At the r2SCAN+rVV10 level, a free-standing (001) slab of monoclinic (P21/c) HfO2 with 8 cation layers (in-plane lattice constants optimized, areas taken before relaxation, unpassivated) (remark: not checked against measurements) shows a surface energy per unit area (mean of both faces) of 1.89 J/m2, an E − E(bulk monoclinic P21/c) of 388.7 meV per cation and an abs. face-to-face vacuum-level offset of 0.00 eV.